Computed values

HSE06 on r2SCAN geometries predicts that an O atom (bonded to 2 Ga and 1 Zn; 2.08 Å from the defect) at interstitial H (charge -1; as a hydroxyl; nearest metals Zn at 2.5 Å, In at 2.7 Å, Ga at 2.9 Å, In at 3.0 Å and In at 3.0 Å) in InGaZnO4 (amorphous, quench rate = 270 K/ps) (remark: such values missed their lab check; a learned potential made the glass; it may ionize in a larger cell; metals trap two of the electrons, and in HSE06 such forms are almost never as stable as charge +1) has a ¹⁷O quadrupolar coupling constant C_Q of 5.28 MHz.